{"compound": "AlAs4Ca3Ga", "space_group": "C2, no. 5", "method": "HSE06 hybrid DFT", "calculated band gap [eV]": 1.52}
{"compound": "AgCa6Cu3Mg2", "space_group": "I4mm, no. 107", "method": "BEEF-vdW", "calculated band gap [eV]": 0.00}
{"compound": "BIn3N3P", "space_group": "P3m1, no. 156", "system": "(11-20) in-plane biaxial strain of +1%", "method": "HISS", "calculated band gap [eV]": 0.54}
{"compound": "Cl4KMgRb", "space_group": "I4mm, no. 107", "method": "DD-r2SCANH", "calculated band gap [eV]": 8.51}